Calculated properties

[DFT (r2SCAN)] Cs2RbPO4 (space group Imm2): computed minimum direct energy gap = 3.83 eV
[hybrid DFT (HSE06)] Ag2MgMnO4 (space group P2/m): computed minimum direct energy gap = 2.24 eV